We ran LDA on ordered Ga₀.₅Al₀.₅N (space group P3m1) and found that its Voigt–Reuss–Hill shear modulus is 118.2 GPa, its Hill Young's modulus E_H is 296.8 GPa, its elastic stiffness constant C11 is 375.6 GPa, its elastic stiffness constant C12 is 134.0 GPa and its elastic stiffness constant C13 is 98.83 GPa.